First-principles data

Q: What does PBEsol give for CoNi$_{5}$(101) surface [P4/mmm, tetragonal] (7.1 Å thick)?
A: The surface energy is 2.73 J/m².

Q: What does WC give for the (110) surface of WMo2Cr [P4/mmm] (8.7 Å film) (remark: doubtful: it includes the strain energy of another functional's geometry)?
A: The surface energy is 3.18 J/m².

Q: What does PBEsol give for the (010) surface of BaCaO2 [Pnma] (7.3 Å film)?
A: The surface energy is 0.86 J/m².

Q: What does r2SCAN give for the (001) surface of TaNi [P4/nmm] (5.8 Å film)?
A: The surface energy is 3.71 J/m².

Task: estimate the r²SCAN+SOC result for the (11-20) surface of Ga3Al2N3P2 [R3m] (5.1 Å film) (remark: doubtful: it includes the strain energy of another functional's geometry).
Answer: surface energy 0.94 J/m²

Q: What does N12 give for V$_{4}$C$_{3}$(11$\bar{2}$0) surface [R$\bar{3}$m, rhombohedral] (4.3 Å thick) (remark: doubtful: it includes the strain energy of another functional's geometry)?
A: The surface energy is 3.39 J/m².

Q: What does TM give for ScCr$_{2}$Te$_{4}$(110) surface [C2/m, monoclinic] (11.3 Å thick) (remark: doubtful: it includes the strain energy of another functional's geometry)?
A: The surface energy is 0.72 J/m².

Q: What does vdW-DF3-opt1 give for ordered LaP$_{0.2}$As$_{0.8}$(010) surface [Immm, orthorhombic] (9.1 Å thick) (remark: doubtful: it includes the strain energy of another functional's geometry)?
A: The surface energy is 0.77 J/m².

Task: estimate the MACE-MPA-0 (machine-learned potential) result for AuAg(001) surface [Imma, orthorhombic] (16.2 Å thick).
Answer: surface energy 0.83 J/m²

Task: estimate the HSE12s result for YTe$_{2}$(100) surface [P4/nmm, tetragonal] (19.7 Å thick) (remark: doubtful: it includes the strain energy of another functional's geometry).
Answer: surface energy 0.40 J/m²

Task: estimate the r2SCAN result for ScRhAs(001) surface [Pnma, orthorhombic] (7.5 Å thick).
Answer: surface energy 1.72 J/m²

Task: estimate the HSE06 result for the (11-20) surface of BaVAsO6 [P312] (7.5 Å film).
Answer: surface energy 0.43 J/m²

Q: What does MACE-MPA-0+D3(BJ) (machine-learned potential) give for the (010) surface of KHO [P21/c] (5.9 Å film)?
A: The surface energy is 0.47 J/m².

Task: estimate the HSE06 result for MoPt$_{3}$Cu$_{2}$(101) surface [P4/mmm, tetragonal] (10.7 Å thick) (remark: doubtful: it includes the strain energy of another functional's geometry).
Answer: surface energy 2.12 J/m²

Task: estimate the PBEsol result for CoNiGe$_{2}$(010) surface [Pmn2$_{1}$, orthorhombic] (15.9 Å thick).
Answer: surface energy 2.45 J/m²

Q: What does PBEsol give for the (111) surface of Cs2PoI6 [Fm-3m] (13.5 Å film)?
A: The surface energy is 0.05 J/m².